DFT results

Task: estimate the HSE06 result for Sr2YWO6 [C2/m].
Answer: calculated band gap 1.2 eV

Task: estimate the r2SCAN result for Pd6AuIn [C2/m].
Answer: calculated band gap 0.0 eV

Q: What does HSE06 give for Cs3Rb2PuF9 [P-3m1]?
A: The calculated band gap is 4.0 eV.

Q: What does r²SCAN+rVV10 give for C8H17N3O4 [P2_1]?
A: The calculated band gap is 5.0 eV.

Task: estimate the HSE06 result for Ca2NH (calcium nitride hydride) [Fd-3m].
Answer: calculated band gap 2.4 eV

Q: What does HSE06 give for K4CePr3S8 [R-3m] (remark: 4f levels left out)?
A: The calculated band gap is 2.9 eV.

Q: What does HSE06 give for NaLiCaCl4 [Imma]?
A: The calculated band gap is 6.9 eV.

Q: What does HSE06 give for Se2Cl2 (diselenium dichloride) [P2_1/c]?
A: The calculated band gap is 3.0 eV.

Q: What does r2SCAN give for V7Rh [I4/mmm]?
A: The calculated band gap is 0.0 eV.

Task: estimate the HSE06 result for C10H22Cl4N2Pt [P2_1/c].
Answer: calculated band gap 3.9 eV

Task: estimate the HSE06 result for NaAg2MnBr6 [R3].
Answer: calculated band gap 0.0 eV

Task: estimate the HSE06 result for NaAg2OsBr8 [P2/m].
Answer: calculated band gap 0.0 eV

Task: estimate the HSE06 result for Pb2SnS2Cl2 [C2/m].
Answer: calculated band gap 1.8 eV

Task: estimate the r²SCAN+U+rVV10 result for MnNpCl5 [C2/c].
Answer: calculated band gap 1.8 eV

Q: What does HSE06 give for C8H10CuN4O6 [P-1]?
A: The calculated band gap is 3.3 eV.

Task: estimate the r2SCAN result for CsAg3Cd4F12 [Im-3].
Answer: calculated band gap 1.6 eV

Q: What does HSE06 give for SrCu3Sn4O12 [Im-3]?
A: The calculated band gap is 3.1 eV.

Task: estimate the r²SCAN+rVV10 result for C16H12O9 [P-1].
Answer: calculated band gap 3.3 eV

Q: What does HSE06 give for EuMgCdP2 [P3m1]?
A: The calculated band gap is 1.1 eV.

Task: estimate the GW (G₀W₀@HSE06) result for SrV4O8 [C2/m].
Answer: calculated band gap 2.3 eV

Q: What does r²SCAN+rVV10 give for CaGdCuTeSe2 [Cmcm]?
A: The calculated band gap is 1.0 eV.

Q: What does HSE06 give for Ca2Mg2CuP3 [P63/mmc]?
A: The calculated band gap is 1.1 eV.

Task: estimate the HSE06 result for stillwellite-type NdSiBO5 [P3_1] (remark: 4f levels left out).
Answer: calculated band gap 7.2 eV

Task: estimate the r2SCAN result for Y3ZrAs4 [Cmmm].
Answer: calculated band gap 0.0 eV